DFT results

r2SCAN+rVV10 run on rhombohedral graphite (C) in R-3m (remark: doubtful: the k-mesh, or the interpolation on it, may be too coarse) finished: c-axis lattice parameter = 9.977 angstrom; vs observed: a = 2.46, c = 10.03 Å (graphite 3R)
rev-vdW-DF2 run on Ge1 Sb2 Te4 in R3m, Si substitutional on Ge (Si_Ge), 1 in every 4 substituted (remark: doubtful) finished: c-axis lattice parameter = 42.47 angstrom
r²SCAN run on Zr2TiNi in P4/mmm (remark: doubtful) finished: c-axis lattice parameter = 7.225 angstrom
r2SCAN+rVV10 run on B1 N1 in P-6m2 (remark: doubtful) finished: c-axis lattice parameter = 6.507 angstrom; vs observed: a = 2.504, c = 6.661 Å (α, hexagonal)
GGA-PBEsol run on Ag1 As1 Li2 S2 Se2 in Fmm2 (remark: doubtful) finished: c-axis lattice parameter = 10.73 angstrom
GGA-PBEsol run on ZnV2O4 in I41/amd, Pb substituting for V, 1 in 8 finished: c-axis lattice parameter = 8.404 angstrom, mean distance between the dopant and its 6 nearest neighbours = 2.373 angstrom, volume change per atom = 2.527 %
r²SCAN run on Au2 Yb1 in I4/mmm (remark: doubtful) finished: c-axis lattice parameter = 9.061 angstrom, average distance from each atom to its closest neighbor = 3.011 angstrom, minimum distance between any two atoms = 3.004 angstrom; vs observed: a = 3.627, c = 8.889 Å (CaC2 type)
GGA-PBEsol run on Ba2FeTaO6 in P4/mmm, S substituting for O (next to 2 Ta), 1 in 24 (remark: not the ground state) finished: c-axis lattice parameter = 8.342 angstrom, mean distance between the dopant and its 2 nearest neighbours = 2.305 angstrom, volume change per atom = 3.528 %
r2SCAN+rVV10 run on As2 Se3 in C2/m, Ru substitutional on As (Ru_As) (6-fold site), 1 in every 12 substituted (remark: doubtful) finished: c-axis lattice parameter = 9.462 angstrom, volume change per atom = -1.651 %
HSE06 run on RbBe2F5 in C2 (remark: doubtful: two programs disagree under PBEsol) finished: c-axis lattice parameter = 6.353 angstrom
GGA-PBEsol run on Ge in C2/m finished: c-axis lattice parameter = 2.667 angstrom, crystal density = 6.351 g/cm³, average distance from each atom to its closest neighbor = 2.667 angstrom, average distance from Ge to its 6 nearest neighbors = 2.668 angstrom; vs observed: Ge (diamond cubic, Fd-3m): density 5.323 g/cm³ (293 K)
HSE06 run on Br2 Ca1 H1 in P-1 (remark: doubtful: the cell may not be fully relaxed) finished: c-axis lattice parameter = 10.06 angstrom
GGA-PBEsol run on Ag1 As1 Li2 S4 in I-42m (remark: doubtful) finished: c-axis lattice parameter = 10.55 angstrom
r²SCAN run on Au2 S4 Sn1 Sr1 in I222 (remark: doubtful: two programs disagree under PBEsol) finished: c-axis lattice parameter = 8.259 angstrom, average distance from each atom to its closest neighbor = 2.424 angstrom, average distance from Au to its 2 nearest neighbors = 2.318 angstrom
r²SCAN run on D019 Mn3Ga, Zr substitutional on Mn (Zr_Mn), 1 in every 18 substituted (remark: not the ground state) finished: c-axis lattice parameter = 4.332 angstrom, mean distance between the dopant and its 12 nearest neighbours = 2.771 angstrom, volume change per atom = -4.080 %
r²SCAN run on Ag5 F8 La1 in I-4m2, Au substitutional on Ag (Au_Ag) (site 2 of 2), 1 in every 10 substituted finished: c-axis lattice parameter = 7.207 angstrom, mean distance between the dopant and its 4 nearest neighbours = 2.399 angstrom, volume change per atom = 1.543 %
r²SCAN run on KInH in R-3m, Ba substituting for K, 1 in 8 (remark: doubtful) finished: c-axis lattice parameter = 20.83 angstrom
r²SCAN run on Al1 Mn2 Zn1 in P4/mmm finished: c-axis lattice parameter = 3.674 angstrom, crystal density = 6.172 g/cm³, average distance from each atom to its closest neighbor = 2.660 angstrom, average distance from Al to its 12 nearest neighbors = 2.681 angstrom, average distance from Zn to its 12 nearest neighbors = 2.681 angstrom
r²SCAN run on Hf2 O1 in P42/mnm finished: c-axis lattice parameter = 3.255 angstrom, crystal density = 13.39 g/cm³, average distance from each atom to its closest neighbor = 2.172 angstrom, average distance from Hf to its 3 nearest neighbors = 2.244 angstrom
HSE06 run on macedonite (PbTiO3) (remark: doubtful) finished: c-axis lattice parameter = 4.682 angstrom; vs observed: a = 3.895, c = 4.146 Å (tetragonal perovskite, 298 K)
r²SCAN run on Ag1 Fe1 O4 in I41/a (remark: doubtful) finished: c-axis lattice parameter = 11.85 angstrom
HSE06 run on scheelite YNbO4, Te substitutional on Nb (Te_Nb), 25% Te substitution (remark: doubtful: a reported test of magnetic order or of stability may not show what is said of it) finished: c-axis lattice parameter = 11.00 angstrom, mean distance between the dopant and its 4 nearest neighbours = 1.939 angstrom, volume change per atom = 0.689 %
r2SCAN+D3(BJ) run on AlPS2Se2 in P222 (remark: doubtful) finished: c-axis lattice parameter = 9.683 angstrom
r²SCAN run on rutile GeO2, B substitutional on Ge (B_Ge), 25% B substitution finished: c-axis lattice parameter = 2.792 angstrom, mean distance between the dopant and its 6 nearest neighbours = 2.007 angstrom, volume change per atom = -0.144 %